Simulation summary

Within r2SCAN+rVV10, one Li atom on free-standing pristine monolayer 1T-PtS2 (where it lands) is found to have a Bader charge of Li of 0.91 e and a shortest Li-S distance of 2.47 Å.

HCl-adsorbed bixbyite Y2O3(111) (3.1 HCl/nm², initially bare) (1.94 nm² surface cell) was studied in rev-vdW-DF2//r2SCAN+rVV10 (remark: a rebuilt layer, which a real surface needn't reach), where its shift of the vacuum level from the unmodified surface (against the potential deep in the slab) equals 0.15 eV.

Within DFT (r2SCAN), an O atom (bonded to 1 Ga and 2 Zn; 2.54 Å from the defect) at an O vacancy holding one H (charge -1; as H on metal; the missing O was bonded to 1 Ga and 2 Zn; nearest metals Zn at 1.8 Å, Zn at 2.5 Å, Ga at 2.7 Å, Zn at 3.4 Å and Ga at 3.8 Å) in low-density a-InGaZnO4 model with ρ = 5.53 g·cm⁻³ (remark: not checked against measurements; a learned potential made the glass; metals trap two of the electrons, and in HSE06 such forms are almost never as stable as charge +1; without the cell's charged background, about 0.2 eV higher per unit of positive charge; with the core hole its sign may differ) is found to have an initial-state O 1s binding-energy shift (relative to its element's mean in the defect-free film) of -0.47 eV and an initial-state O 1s binding-energy shift (relative to the same atom without the defect) of 0.13 eV.

Within HSE06 ΔSCF, an As atom (bonded to 2 Ga at 2.48 Å and 2 In at 2.63 to 2.70 Å; 3.6 Å from the defect's centre; 4.0 Å into the In0.5Ga0.5As from the interface) at O on As's site with added H (charge 0; 4.4 Å into the In0.5Ga0.5As from the interface) in a stack of Al2O3 on the As-terminated (001) face of In0.5Ga0.5As (remark: atoms' shifts narrowly missed their lab check; one small model of the interface; the alloy is an ordered stand-in) is found to have a core-level As 3d binding-energy shift (relative to the mean line inside the In0.5Ga0.5As without the defect) of 0.01 eV.